First-principles data

ordoñezite (zinc antimonate) (temperature: 300, mass of: Sb, mass: 180.9) was studied in Boltzmann equation in r2SCAN, with Sb's mass set to 180.9, where its share of κ_lat due to interband phonon tunnelling at 300 K (r2SCAN, Boltzmann equation, mass substitution on one element) equals 1.79 %, its 4-phonon to total scattering rate ratio τ_4ph⁻¹/τ_tot⁻¹ for heat-carrying modes with one element's mass rescaled (phonon BTE, r2SCAN, 300 K) equals 5.1 %, its phonon mean free path at 50% cumulative lattice thermal conductivity at 300 K (BTE, r2SCAN, one element's mass changed) equals 72.3 nm, its r2SCAN phonon thermal conductivity in the a direction at 300 K from Boltzmann transport theory with one element's mass artificially altered equals 18.42 W/m·K, its b-axis lattice thermal conductivity at 300 K (BTE, r2SCAN) with the atomic mass of one element changed equals 18.42 W/m·K and its phonon thermal conductivity in the c direction at 300 K from the BTE with r2SCAN force constants and one element assigned a different mass equals 19.85 W/m·K.
ordered Hg0.2Cd0.8Te (I-4) (temperature: 300, mass of: Hg, mass: 112.4) was studied in Boltzmann equation in r2SCAN+rVV10, with Hg's mass set to 112.4, where its share of κ_lat due to interband phonon tunnelling at 300 K (r2SCAN, Boltzmann equation, mass substitution on one element) equals 6.07 %, its 4-phonon to total scattering rate ratio τ_4ph⁻¹/τ_tot⁻¹ for heat-carrying modes with one element's mass rescaled (phonon BTE, r2SCAN, 300 K) equals 37.9 %, its phonon mean free path at 50% cumulative lattice thermal conductivity at 300 K (BTE, r2SCAN, one element's mass changed) equals 104.8 nm, its r2SCAN phonon thermal conductivity in the a direction at 300 K from Boltzmann transport theory with one element's mass artificially altered equals 2.36 W/m·K, its b-axis lattice thermal conductivity at 300 K (BTE, r2SCAN) with the atomic mass of one element changed equals 2.36 W/m·K and its phonon thermal conductivity in the c direction at 300 K from the BTE with r2SCAN force constants and one element assigned a different mass equals 2.08 W/m·K.
ordered ZnGe0.5Si0.5N2 (P2_1) (temperature: 300, mass of: Si, mass: 72.6) was studied in Boltzmann equation in r2SCAN, with Si's mass set to 72.6, where its share of κ_lat due to interband phonon tunnelling at 300 K (r2SCAN, Boltzmann equation, mass substitution on one element) equals 0.36 %, its 4-phonon to total scattering rate ratio τ_4ph⁻¹/τ_tot⁻¹ for heat-carrying modes with one element's mass rescaled (phonon BTE, r2SCAN, 300 K) equals 3.4 %, its phonon mean free path at 50% cumulative lattice thermal conductivity at 300 K (BTE, r2SCAN, one element's mass changed) equals 438.4 nm, its r2SCAN phonon thermal conductivity in the a direction at 300 K from Boltzmann transport theory with one element's mass artificially altered equals 53.94 W/m·K, its b-axis lattice thermal conductivity at 300 K (BTE, r2SCAN) with the atomic mass of one element changed equals 61.62 W/m·K and its phonon thermal conductivity in the c direction at 300 K from the BTE with r2SCAN force constants and one element assigned a different mass equals 54.12 W/m·K.
Within Boltzmann equation in r2SCAN, with Sr's mass set to 138.9, SrLaMgTaO6 (Pc) (temperature: 300, mass of: Sr, mass: 138.9) is found to have a share of κ_lat due to interband phonon tunnelling at 300 K (r2SCAN, Boltzmann equation, mass substitution on one element) of 13.39 %, a 4-phonon to total scattering rate ratio τ_4ph⁻¹/τ_tot⁻¹ for heat-carrying modes with one element's mass rescaled (phonon BTE, r2SCAN, 300 K) of 6.4 %, a phonon mean free path at 50% cumulative lattice thermal conductivity at 300 K (BTE, r2SCAN, one element's mass changed) of 75.2 nm, a r2SCAN phonon thermal conductivity in the a direction at 300 K from Boltzmann transport theory with one element's mass artificially altered of 3.75 W/m·K, a b-axis lattice thermal conductivity at 300 K (BTE, r2SCAN) with the atomic mass of one element changed of 3.25 W/m·K and a phonon thermal conductivity in the c direction at 300 K from the BTE with r2SCAN force constants and one element assigned a different mass of 3.62 W/m·K.
Within Boltzmann equation in r2SCAN, with Se's mass set to 32.1, ordered Mg0.75Zn0.25Se (Pmn2_1) (temperature: 300, mass of: Se, mass: 32.1) is found to have a share of κ_lat due to interband phonon tunnelling at 300 K (r2SCAN, Boltzmann equation, mass substitution on one element) of 1.75 %, a 4-phonon to total scattering rate ratio τ_4ph⁻¹/τ_tot⁻¹ for heat-carrying modes with one element's mass rescaled (phonon BTE, r2SCAN, 300 K) of 11.1 %, a phonon mean free path at 50% cumulative lattice thermal conductivity at 300 K (BTE, r2SCAN, one element's mass changed) of 95.3 nm, a r2SCAN phonon thermal conductivity in the a direction at 300 K from Boltzmann transport theory with one element's mass artificially altered of 11.11 W/m·K, a b-axis lattice thermal conductivity at 300 K (BTE, r2SCAN) with the atomic mass of one element changed of 9.59 W/m·K and a phonon thermal conductivity in the c direction at 300 K from the BTE with r2SCAN force constants and one element assigned a different mass of 10.72 W/m·K.
chalcopyrite copper aluminum sulfide (I-42d) (temperature: 300, mass of: S, mass: 127.6) was studied in Boltzmann equation in r2SCAN, with S's mass set to 127.6, where its share of κ_lat due to interband phonon tunnelling at 300 K (r2SCAN, Boltzmann equation, mass substitution on one element) equals 1.28 %, its 4-phonon to total scattering rate ratio τ_4ph⁻¹/τ_tot⁻¹ for heat-carrying modes with one element's mass rescaled (phonon BTE, r2SCAN, 300 K) equals 17.3 %, its phonon mean free path at 50% cumulative lattice thermal conductivity at 300 K (BTE, r2SCAN, one element's mass changed) equals 131.3 nm, its r2SCAN phonon thermal conductivity in the a direction at 300 K from Boltzmann transport theory with one element's mass artificially altered equals 9.06 W/m·K, its b-axis lattice thermal conductivity at 300 K (BTE, r2SCAN) with the atomic mass of one element changed equals 9.06 W/m·K and its phonon thermal conductivity in the c direction at 300 K from the BTE with r2SCAN force constants and one element assigned a different mass equals 9.49 W/m·K.
BaSiTeO6 (P312) (temperature: 300, mass of: Ba, mass: 40.0) was studied in Boltzmann equation in r2SCAN, with Ba's mass set to 40, where its share of κ_lat due to interband phonon tunnelling at 300 K (r2SCAN, Boltzmann equation, mass substitution on one element) equals 1.64 %, its 4-phonon to total scattering rate ratio τ_4ph⁻¹/τ_tot⁻¹ for heat-carrying modes with one element's mass rescaled (phonon BTE, r2SCAN, 300 K) equals 3.2 %, its phonon mean free path at 50% cumulative lattice thermal conductivity at 300 K (BTE, r2SCAN, one element's mass changed) equals 40.7 nm, its r2SCAN phonon thermal conductivity in the a direction at 300 K from Boltzmann transport theory with one element's mass artificially altered equals 13.94 W/m·K, its b-axis lattice thermal conductivity at 300 K (BTE, r2SCAN) with the atomic mass of one element changed equals 13.94 W/m·K and its phonon thermal conductivity in the c direction at 300 K from the BTE with r2SCAN force constants and one element assigned a different mass equals 5.37 W/m·K.
Within Boltzmann equation in r2SCAN, with Ni's mass set to 106.4, Ca4NiO6 (R-3c) (temperature: 300, mass of: Ni, mass: 106.4) is found to have a share of κ_lat due to interband phonon tunnelling at 300 K (r2SCAN, Boltzmann equation, mass substitution on one element) of 10.33 %, a 4-phonon to total scattering rate ratio τ_4ph⁻¹/τ_tot⁻¹ for heat-carrying modes with one element's mass rescaled (phonon BTE, r2SCAN, 300 K) of 5.3 %, a phonon mean free path at 50% cumulative lattice thermal conductivity at 300 K (BTE, r2SCAN, one element's mass changed) of 20.9 nm, a r2SCAN phonon thermal conductivity in the a direction at 300 K from Boltzmann transport theory with one element's mass artificially altered of 4.71 W/m·K, a b-axis lattice thermal conductivity at 300 K (BTE, r2SCAN) with the atomic mass of one element changed of 4.71 W/m·K and a phonon thermal conductivity in the c direction at 300 K from the BTE with r2SCAN force constants and one element assigned a different mass of 5.65 W/m·K.
Within Boltzmann equation in r2SCAN+rVV10, with As's mass set to 300, InAsSe (Pbam) (temperature: 300, mass of: As, mass: 300.0) (remark: relaxed again to a volume 9% smaller than its try's) is found to have a share of κ_lat due to interband phonon tunnelling at 300 K (r2SCAN, Boltzmann equation, mass substitution on one element) of 1.77 %, a 4-phonon to total scattering rate ratio τ_4ph⁻¹/τ_tot⁻¹ for heat-carrying modes with one element's mass rescaled (phonon BTE, r2SCAN, 300 K) of 8.8 %, a phonon mean free path at 50% cumulative lattice thermal conductivity at 300 K (BTE, r2SCAN, one element's mass changed) of 35.8 nm, a r2SCAN phonon thermal conductivity in the a direction at 300 K from Boltzmann transport theory with one element's mass artificially altered of 0.61 W/m·K, a b-axis lattice thermal conductivity at 300 K (BTE, r2SCAN) with the atomic mass of one element changed of 1.01 W/m·K and a phonon thermal conductivity in the c direction at 300 K from the BTE with r2SCAN force constants and one element assigned a different mass of 7.18 W/m·K.
Sc4C3 (I-43d) (temperature: 300, mass of: Sc, mass: 300.0) was studied in Boltzmann equation in r2SCAN+rVV10, with Sc's mass set to 300, where its share of κ_lat due to interband phonon tunnelling at 300 K (r2SCAN, Boltzmann equation, mass substitution on one element) equals 4.94 %, its 4-phonon to total scattering rate ratio τ_4ph⁻¹/τ_tot⁻¹ for heat-carrying modes with one element's mass rescaled (phonon BTE, r2SCAN, 300 K) equals 11.8 %, its phonon mean free path at 50% cumulative lattice thermal conductivity at 300 K (BTE, r2SCAN, one element's mass changed) equals 32.0 nm, its r2SCAN phonon thermal conductivity in the a direction at 300 K from Boltzmann transport theory with one element's mass artificially altered equals 9.63 W/m·K, its b-axis lattice thermal conductivity at 300 K (BTE, r2SCAN) with the atomic mass of one element changed equals 9.63 W/m·K and its phonon thermal conductivity in the c direction at 300 K from the BTE with r2SCAN force constants and one element assigned a different mass equals 9.63 W/m·K.
Within Boltzmann equation in r2SCAN, with Al's mass set to 69.7, ordered Ga0.75Al0.25Sb (P-43m) (temperature: 300, mass of: Al, mass: 69.7) is found to have a share of κ_lat due to interband phonon tunnelling at 300 K (r2SCAN, Boltzmann equation, mass substitution on one element) of 0.56 %, a 4-phonon to total scattering rate ratio τ_4ph⁻¹/τ_tot⁻¹ for heat-carrying modes with one element's mass rescaled (phonon BTE, r2SCAN, 300 K) of 19.9 %, a phonon mean free path at 50% cumulative lattice thermal conductivity at 300 K (BTE, r2SCAN, one element's mass changed) of 752.6 nm, a r2SCAN phonon thermal conductivity in the a direction at 300 K from Boltzmann transport theory with one element's mass artificially altered of 38.43 W/m·K, a b-axis lattice thermal conductivity at 300 K (BTE, r2SCAN) with the atomic mass of one element changed of 38.43 W/m·K and a phonon thermal conductivity in the c direction at 300 K from the BTE with r2SCAN force constants and one element assigned a different mass of 38.43 W/m·K.
zircon-type lutetium orthovanadate (temperature: 300, mass of: O, mass: 4.0) was studied in Boltzmann equation in r2SCAN, with O's mass set to 4, where its share of κ_lat due to interband phonon tunnelling at 300 K (r2SCAN, Boltzmann equation, mass substitution on one element) equals 2.77 %, its 4-phonon to total scattering rate ratio τ_4ph⁻¹/τ_tot⁻¹ for heat-carrying modes with one element's mass rescaled (phonon BTE, r2SCAN, 300 K) equals 5.9 %, its phonon mean free path at 50% cumulative lattice thermal conductivity at 300 K (BTE, r2SCAN, one element's mass changed) equals 69.9 nm, its r2SCAN phonon thermal conductivity in the a direction at 300 K from Boltzmann transport theory with one element's mass artificially altered equals 12.01 W/m·K, its b-axis lattice thermal conductivity at 300 K (BTE, r2SCAN) with the atomic mass of one element changed equals 12.01 W/m·K and its phonon thermal conductivity in the c direction at 300 K from the BTE with r2SCAN force constants and one element assigned a different mass equals 15.40 W/m·K.
Within Boltzmann equation in r2SCAN, with Sr's mass set to 40.1, Sr3(BO3)P (P6_3/mmc) (temperature: 300, mass of: Sr, mass: 40.1) is found to have a share of κ_lat due to interband phonon tunnelling at 300 K (r2SCAN, Boltzmann equation, mass substitution on one element) of 5.91 %, a 4-phonon to total scattering rate ratio τ_4ph⁻¹/τ_tot⁻¹ for heat-carrying modes with one element's mass rescaled (phonon BTE, r2SCAN, 300 K) of 12.6 %, a phonon mean free path at 50% cumulative lattice thermal conductivity at 300 K (BTE, r2SCAN, one element's mass changed) of 13.5 nm, a r2SCAN phonon thermal conductivity in the a direction at 300 K from Boltzmann transport theory with one element's mass artificially altered of 4.47 W/m·K, a b-axis lattice thermal conductivity at 300 K (BTE, r2SCAN) with the atomic mass of one element changed of 4.47 W/m·K and a phonon thermal conductivity in the c direction at 300 K from the BTE with r2SCAN force constants and one element assigned a different mass of 3.77 W/m·K.
Within Boltzmann equation in r2SCAN, with Li's mass set to 63.5, lithium aluminum telluride (I-42d) (temperature: 300, mass of: Li, mass: 63.5) is found to have a share of κ_lat due to interband phonon tunnelling at 300 K (r2SCAN, Boltzmann equation, mass substitution on one element) of 2.00 %, a 4-phonon to total scattering rate ratio τ_4ph⁻¹/τ_tot⁻¹ for heat-carrying modes with one element's mass rescaled (phonon BTE, r2SCAN, 300 K) of 13.0 %, a phonon mean free path at 50% cumulative lattice thermal conductivity at 300 K (BTE, r2SCAN, one element's mass changed) of 88.4 nm, a r2SCAN phonon thermal conductivity in the a direction at 300 K from Boltzmann transport theory with one element's mass artificially altered of 3.56 W/m·K, a b-axis lattice thermal conductivity at 300 K (BTE, r2SCAN) with the atomic mass of one element changed of 3.56 W/m·K and a phonon thermal conductivity in the c direction at 300 K from the BTE with r2SCAN force constants and one element assigned a different mass of 4.20 W/m·K.
Within Boltzmann equation in r2SCAN+rVV10, with Si's mass set to 118.7, cadmium silicon phosphide chalcopyrite (temperature: 300, mass of: Si, mass: 118.7) is found to have a share of κ_lat due to interband phonon tunnelling at 300 K (r2SCAN, Boltzmann equation, mass substitution on one element) of 0.55 %, a 4-phonon to total scattering rate ratio τ_4ph⁻¹/τ_tot⁻¹ for heat-carrying modes with one element's mass rescaled (phonon BTE, r2SCAN, 300 K) of 12.3 %, a phonon mean free path at 50% cumulative lattice thermal conductivity at 300 K (BTE, r2SCAN, one element's mass changed) of 349.2 nm, a r2SCAN phonon thermal conductivity in the a direction at 300 K from Boltzmann transport theory with one element's mass artificially altered of 18.46 W/m·K, a b-axis lattice thermal conductivity at 300 K (BTE, r2SCAN) with the atomic mass of one element changed of 18.46 W/m·K and a phonon thermal conductivity in the c direction at 300 K from the BTE with r2SCAN force constants and one element assigned a different mass of 18.03 W/m·K.
chalcopyrite lithium gallium telluride (I-42d) (temperature: 300, grain: 20, mass of: Li, mass: 107.9) was studied in Boltzmann equation in r2SCAN+rVV10, with Li's mass set to 107.9, where its share of κ_lat due to interband phonon tunnelling at 300 K (r2SCAN, Boltzmann equation, mass substitution on one element) equals 2.88 %, its 4-phonon to total scattering rate ratio τ_4ph⁻¹/τ_tot⁻¹ for heat-carrying modes with one element's mass rescaled (phonon BTE, r2SCAN, 300 K) equals 14.6 %, its phonon mean free path at 50% cumulative lattice thermal conductivity at 300 K (BTE, r2SCAN, one element's mass changed) equals 76.7 nm, its r2SCAN phonon thermal conductivity in the a direction at 300 K from Boltzmann transport theory with one element's mass artificially altered equals 2.50 W/m·K, its b-axis lattice thermal conductivity at 300 K (BTE, r2SCAN) with the atomic mass of one element changed equals 2.50 W/m·K and its phonon thermal conductivity in the c direction at 300 K from the BTE with r2SCAN force constants and one element assigned a different mass equals 3.01 W/m·K.